First-principles data

Ir (Fm-3m), cleavage through a sheet of interstitial O in the (111) plane, 3.91 O per nm² or 1 per 4 primitive cells of the plane, neutral cell, cut between atomic planes 2.22 Å apart
functional: DFT-r2SCAN
remark: not checked against measurements
change in work of separation per O solute atom vs. the undoped crystal, without surface relaxation: -2.84 eV
theoretical cohesive strength for rigid-block separation: 29.8 GPa
relative change in maximum cleavage stress compared with the pristine crystal: -29.8 %